| Formula | Symmetry | System | Functional | Remark | Result |
|---|---|---|---|---|---|
| tetragonal TaTiSi | I4/mmm, #139 | - | HSE06 | - | incompressibility 190 GPa |
| CdZn2WAs4 | I-42m | - | HSE06 | - | theoretical VBM–CBM gap 0.00 eV |
| rhombohedral InB4N3As2 | R3m, #160 | - | r²SCAN | without LO-TO splitting | highest phonon wavenumber at q = 0 (without LO–TO splitting) 1128 cm-1 |
| triclinic Zn6S2TeSe3 | P1, #1 | under uniaxial strain of +0.75% in the [001] direction | MACE-MPA-0 (machine-learned potential) | - | strain energy 0.290 meV/atom; applied uniaxial stress (σ > 0 for tension) 0.536 GPa |